DFT results

Formula  Space group  Case  Method  Remark  Result
PdAu  R-3m  -0.5% biaxial strain in the (0001) plane  EAM (force field)  -  energy relative to the unstrained cell 0.572 meV/atom; mean in-plane stress, positive in tension -1.163 GPa
B3SbAs2  Imm2  -  WC  -  mean electron mass 0.28 electron masses
RhCo  P-6m2  -2.4% biaxial strain in the (10-10) plane  vdW-DF  -  density of states within about 0.2 eV of the Fermi level 1.153 states/eV per atom; mean Fermi velocity 3.458 10⁵ m/s; spin polarisation near the Fermi level -21.46 %; largest spin moment on one atom 1.899 μB; energy relative to the unstrained cell 19.12 meV/atom; mean in-plane stress, positive in tension -9.533 GPa
TaZrN2  P3m1  at 1.5 GPa  optB88-vdW  -  volume 14.1 Å³ per atom
W2Mo2S7Se  Cm  +2.4% biaxial strain in the (100) plane  PBE+D3(BJ)  -  hole mass (harmonic mean over directions) 0.614 m_e; energy relative to the unstrained cell 17.12 meV/atom; mean in-plane stress, positive in tension 6.221 GPa
alpha-trimagnesium dibismuthide  -  -  DFT-LDA  without LO-TO splitting  top optical phonon 235 cm⁻¹
MoAg  R-3m  on the lattice of MoCu  GGA-PBEsol  -  computed band gap 0.00 eV
Ba2PbSnO6  P4/mmm  +0.5% uniaxial strain along [110]  r²SCAN  -  mean transverse strain -0.112 %